compound & case & functional & remark & electrostatic potential step with 3×10¹³ holes per cm² [mV] & electrostatic potential step with 1×10¹³ holes per cm² [mV] & electrostatic potential step with 0.3×10¹³ holes per cm² [mV] & electrostatic potential step with no carriers [mV] & electrostatic potential step with 0.3×10¹³ electrons per cm² [mV] & electrostatic potential step with 1×10¹³ electrons per cm² [mV] \\
\hline
3R-stacked bilayer WSe$_2$ (AbA BcB) & registry given bottom first, anions in caps, symmetric dual-gate FET doping, electronic T = 300 K, frozen ions, top-minus-bottom vacuum offset with both sides extrapolated to the slab center (halfway between the outermost atoms) & rev-vdW-DF2 & the same calculation in r2SCAN+rVV10 missed its lab check & -26.5 & -43.8 & -50.5 & -53.4 & -49.1 & -40.5 \\